DFT results

## Ca2InN in Cmcm, r2SCAN structure, axes a < c < b
DFT-HSE06 results
ballistic conductance per area (across the (001) plane): 0.197 ×10¹⁵ S/m²
ballistic conductance per area (across the (100) plane): 0.298 ×10¹⁵ S/m²
ballistic conductance per area (across the (010) plane): 0.0244 ×10¹⁵ S/m²
ballistic conductance per area (across the (110) plane): 0.294 ×10¹⁵ S/m²
ballistic conductance per area (across the (101) plane): 0.282 ×10¹⁵ S/m²
ballistic conductance per area (across the (011) plane): 0.192 ×10¹⁵ S/m²

## aluminum in Fm-3m, Rh solute substituting for Al at the edge dislocation with Burgers vector 1/2⟨110⟩, b = 1/2⟨110⟩, line direction ⟨112⟩, slip plane (111), defect spacing of 9.8 Å along the line
DFT-PBEsol results
distance from Rh to its nearest atom (in the bulk): 2.77 Å
Löwdin charge of Rh (in the bulk): 0.32 e

## the reaction CH3N(CH3)CH2CH2NCH3* → CH3N(CH3)CH2CHNCH3* + H* on Si-terminated CoSi2(111)
r2SCAN+rVV10//rev-vdW-DF2 results
remark: the same calculation in rev-vdW-DF2 missed its lab check
activation barrier from the adsorbed reactant: 0.96 eV

## YAG (Y3Al5O12) in Ia-3d, Mg on Y's site
r2SCAN with HSE06 band edges + a polaron self-interaction correction results
remark: a charge may not be stable; such peaks were too low in GaN; this method missed its lab check on levels
emission peak if radiative (electron capture at charge 0): 3.27 eV

## amorphous HfO2/amorphous InGaZnO4 heterostructure, Zn atom (bonded to 4 O at 1.85 to 2.10 Å; 2.1 Å from the defect's centre; 1.4 Å into the amorphous HfO2 from the interface) at an O vacancy with added 2 F (charge 0; 0.8 Å into the amorphous HfO2 from the interface) in a stack
r2SCAN ΔSCF on HSE06 geometries results
remark: atoms' shifts narrowly missed their lab check; one small model of the interface; includes a wider rearrangement of the stack; atoms move off their sites
core-level Zn 2p binding-energy shift (relative to the same atom without the defect): 0.05 eV

## the reaction Mo(PhEt)2* + O* → Mo(PhEt)* + cyclo[C(CH2CH3)(O)CHCHCHCHCH]* on Mo(321), PhEt: ethylbenzene
RPBE//rev-vdW-DF2 results
remark: this method puts whole depositions too far uphill
reaction energy (each species adsorbed separately): 1.40 eV

## H at an interstitial site in amorphous Ga-Zn oxide (Ga:Zn = 1:2 at. ratio), number of atoms: 156, sample index: 1
HISS results
remark: a learned potential made the glass; not checked against measurements
transition level below conduction band (+1/-1, between each charge's most stable site, counting only the hydride at -1): 0.10 eV
transition level below conduction band (+1/-1, between each charge's most stable site): 0.10 eV

## Ge–O hydrolysis (cluster: Ge(OH)F2-OGe(OH)3, model for: GeO2, reagent and solvent: water), microsolvated by 3 additional waters, in pure water, associative channel
B3LYP-D4/C-PCM results
remark: this method missed its lab check
Gibbs energy rise at 25 °C (between the two points that set ωB97M-V's barrier): 23.1 kJ/mol

## ruthenium metal in P63/mmc, 1/3[1-100](0001) slip, ε_zz = −3% (z ∥ plane normal), enthalpy at the corresponding fixed σ_zz
RPBE on r2SCAN geometries results
remark: not checked against measurements
unstable stacking fault energy (relaxed only along the normal): 1150 mJ/m²
fault energy after the whole slip (relaxed only along the normal): 765 mJ/m²

## amorphous Ga2O3, Ga atom (bonded to 4 O and 1 H; to 5 O without the defect; 1.92 Å from the defect) at an O vacancy holding two H (charge +2; as one H on metal and a hydroxyl; the missing O was bonded to 4 Ga; nearest metals Ga at 1.8 Å, Ga at 2.1 Å, Ga at 2.2 Å, Ga at 2.4 Å and Ga at 3.3 Å)
HSE06 on r2SCAN geometries results
remark: such values missed their lab check; a learned potential made the glass
quadrupole coupling C_Q of ⁷¹Ga: 16.5 MHz

## reaction Al(CH3CH(CH2)CH3)2(CH3)* → Al(CH3CH(CH2)CH3)(CH3)* + CH3CH(CH2)CH3* on Al-terminated Al3Ti(110)
r2SCAN+rVV10//rev-vdW-DF2 results
remark: the same calculation in rev-vdW-DF2 missed its lab check
activation barrier from the adsorbed reactant: 0.29 eV
energy of the transition state relative to the gas-phase reactant: -0.82 eV

## am-In2O3, O atom (bonded to 4 In at 2.07 to 2.28 Å), pristine structure from quench run 4
HSE06 on r2SCAN geometries results
remark: such values missed their lab check; a learned potential made the glass
quadrupole coupling C_Q of ¹⁷O: 3.57 MHz

## the reaction Ir(CH2CHCH2)* → Ir* + CH2CHCH2* on Ir(111)
optB88-vdW//rev-vdW-DF2 results
remark: this method puts whole depositions too far uphill
reaction energy (each species adsorbed separately): 0.57 eV

## gas-phase reaction Al(N(CH3)2)(CH3)2 → Al(CH3N)(CH3)2 + CH3
a collision-limit estimate on CCSD(T)//PBE0-D3(BJ) with Lindemann falloff results
remark: not checked against measurements
log10 of an upper bound on the rate constant in s⁻¹ (300 °C, in 100 Pa of N2): -13.6

## aqueous conversion of [Sn(C2H4O7P2)(H2O)2]²⁻ (distorted seesaw, singlet, ligand bound by 2 phosphoryl O, protonated at alcohol O) to [Sn(C2H5O7P2)(OH)]²⁻ (trigonal pyramidal, singlet, ligand bound by 2 phosphoryl O, protonated at alcohol O and phosphoryl O), balanced by liquid water; ligand, in any protonation state: 1-hydroxyethane-1,1-diphosphonate
PBE0-D3(BJ)/SMD//B3LYP-D4 with no outer waters results
remark: not checked against measurements
standard Gibbs energy change at 25 °C: -3.9 kJ/mol

## an isolated pair of neutral Cr and Tl atoms, lowest electronic state found, relative to the separate atoms
scalar-relativistic LDA results
remark: not checked against measurements; lacks spin-orbit coupling, which matters here
interaction energy (1.6 Å apart): 14.73 eV
interaction energy (1.8 Å apart): 5.731 eV
interaction energy (2 Å apart): 1.614 eV
interaction energy (2.2 Å apart): -0.352 eV
interaction energy (2.4 Å apart): -1.301 eV
interaction energy (2.6 Å apart): -1.656 eV

## O vacancy near the interface of amorphous HfO2 on monolayer WSe2, site in the amorphous HfO2 film, 6.3 Å off interface 2, CN = 3 (Hf)
r2SCAN+rVV10 results
remark: one site in one model; one charge is only metastable; the glass itself may hold the carrier; the defect moves or rebonds away from this site; not converged with the cell's size; a lower structure may be missing; the same calculation in HSE06 missed its lab check
transition level above valence band of monolayer WSe2 (+2/0): 2.38 eV

## bare Cu(111) slab, reaction [C6H3N3]H* + RuO4 → [C6H3N3]ORuO2(OH)* at a full inhibitor layer of benzotriazole (bound by benzotriazole → C6H4N3* + ½ H2; 4.7 per nm²), A = 1.48 nm² per cell
rev-vdW-DF2//r2SCAN+rVV10 results
remark: not checked against measurements; from a constrained structure, not a true saddle; the adsorbed precursor is ionized, so this holds only at about one per cell
activation barrier (from the adsorbed state): 0.80 eV

## gaseous pyridine
CCSD(T)//ωB97X-D3(BJ) results
vertical ionization energy: 9.71 eV
adiabatic ionization energy: 9.18 eV

## gas-phase dissociation InMe(OEt)⁺ → InMe⁺ + OEt
ωB97M-V//ωB97X-D3(BJ) results
remark: not checked against measurements; a structure keeps a stray imaginary mode
dissociation energy at 0 K: 2.79 eV

## vacuum-separated ZrO2 (010) slab containing 5 cation planes and constructed from the nonpolar orthorhombic structure (space group Pbcn), 5.0 x 5.6 x 5.2 Å reference cell for hkl, uncovered surfaces
r2SCAN+rVV10 results
remark: not checked against measurements; the Pbcn crystal isn't quite a minimum; it may have no barrier to the lower form; only metastable
surface stress along the cell's 5.03 Å edge (positive if tensile): -0.13 N/m
surface stress perpendicular to the cell's 5.03 Å edge (positive if tensile): -5.69 N/m
magnitude of the shear surface stress along the cell's 5.03 Å edge: 1.55 N/m

## an adlayer of NH2 on N/Ti-terminated TiN(100), 1.07 nm² cell
rev-vdW-DF2 results
work function (0.9 per nm²): 3.23 eV
mean Bader charge per adsorbate (0.9 per nm²): -0.53 e
work function (3.7 per nm²): 3.29 eV
mean Bader charge per adsorbate (3.7 per nm²): -0.51 e
work function (5.6 per nm²): 3.34 eV
mean Bader charge per adsorbate (5.6 per nm²): -0.50 e

## ligand redistribution TiBr4(g) + BCl3(g) → TiBr3Cl(g) + BBrCl2(g)
r2SCAN-D4//ωB97X-D3(BJ) results
remark: not checked against measurements
transition-state enthalpy at 298 K (relative to the separated reactants, singlet path, step 2 of 2): 48.5 kJ/mol

## Si-Si bond cleavage in SiH2(OH)-SiH2OH (a cluster model of silicon) by F⁻ in aqueous solution, associative pathway, 3 additional explicit waters, etchant concentration 1 mol/L
ωB97M-V/SMD//B3LYP-D4 results
remark: this method missed its lab check
electronic energy of the reactant complex relative to the separated reactants: -60.9 kJ/mol
electronic energy of the first transition state relative to the separated reactants (Si-F forms): -43.4 kJ/mol
electronic energy of the first intermediate relative to the separated reactants (adduct): -53.0 kJ/mol
electronic energy of the second transition state relative to the separated reactants (Si-Si breaks): -9.2 kJ/mol
electronic energy of the second intermediate relative to the separated reactants (with the bond broken and a new group on the center): -16.3 kJ/mol
electronic energy of the third transition state relative to the separated reactants (H transfer): -9.7 kJ/mol

## the gas-phase dissociation BH2⁺ → BH⁺ + H
ωB97M-V//ωB97X-D3(BJ) results
remark: not checked against measurements
dissociation energy at 0 K: 5.04 eV

## Hf0.5Zr0.5O2:Ge (Pca2₁, Ge on 6.25% of cation sites), (001) film, biaxial strain ε = -3%, one quasi-random cation arrangement in a Hf15Zr15Ge2O64 cell
r2SCAN+rVV10 results
density: 8.417 g/cm³
effective polar phonon frequency: 334 cm-1

## amorphous SiO2 with one OH group to six Si (modelled as Si36O75H6), reaction Si-O + H2 → Si-H + H-O of one molecule with one Si-O bond, at one 1.61 Å bond picked as typical, with the attacked Si bonded to 4 O, and the leaving O to 2 Si at an angle of 134° to the bond, before the molecule comes
r2SCAN+rVV10 results
remark: the glass is a bond-switching model
Bader charge of the attacked Si: 3.27 e
Bader charge of the leaving O: -1.63 e

## bare TiC(100)
RPBE results
work function: 4.27 eV

## cadmium sulphide in F-43m, intrinsic-type stacking fault on the (111) plane, repeat distance 47 Å
TASK on r2SCAN geometries results
remark: not checked against measurements; a shift away from the gap comes only from the repetition
calculated band gap narrowing: -0.003 eV
valence band edge relative to the perfect crystal's: 0.009 eV
conduction band edge relative to the perfect crystal's: 0.011 eV

## Cu2O(100) with 5.6×10¹⁴ cm⁻² bridging OH (copper native oxide model), bis(ethylcyclopentadienyl)ruthenium adsorbed on a full inhibitor layer of acetic acid (bound by AcOH + OH* → C2H3O2* + H2O; 5.6 per nm²), less one molecule per cell,, 1.43 nm² slab cell, gas phase at 10 Pa
transition-state theory on optB88-vdW//r2SCAN+rVV10 results
remark: not checked against measurements; with estimated vibrations
log10 of the equilibrium fractional coverage by the intact molecule, ignoring reactions (250 °C): -6.2

## the reaction 5/6 TaSi2(s) + Ta(CH3)3Cl2(g) → 7/6 SiC(s) + 11/6 TaC(s) + 1/2 SiCl4(g) + 9/2 H2(g)
RPBE//rev-vdW-DF2 results
remark: this method missed its lab check, putting depositions too far uphill
electronic reaction energy: 0.03 eV
reaction free energy with each gas at 1 bar (200 °C): -2.59 eV
reaction free energy with each gas at 1 bar (300 °C): -2.97 eV
reaction free energy with each gas at 1 bar (400 °C): -3.35 eV

## GeO2 (structure type: anatase), I41/amd symmetry, under stress-free conditions
r2SCAN+rVV10 results
remark: not checked against measurements
mean bond length of Ge: 1.885 Å
effective coordination number of Ge: 6